First-principles data

The (112) surface of YPaO4 in I41/amd was studied in r2SCAN meta-GGA, where its ΔE_ads of H2O equals -0.73 eV.

Within r2SCAN meta-GGA, a (100)-oriented surface of YSbO3 in P21/c (remark: with the H2O split) is found to have a ΔE_ads of H2O of -0.16 eV.

Within r2SCAN meta-GGA, a (001)-oriented surface of Tl2Si3O7 in P-421m is found to have a ΔE_ads of H2O of -0.59 eV.

Within r2SCAN meta-GGA, a (110)-oriented surface of CeTh7O16 in Fmmm (remark: with the H2O split) is found to have a ΔE_ads of H2O of -0.85 eV.